| formula | symmetry | functional | remark | atomic volume [Å^3/atom] |
|---|---|---|---|---|
| tetragonal Al2CoFe | No. 123 | SCAN+rVV10 | doubtful | 11.5 |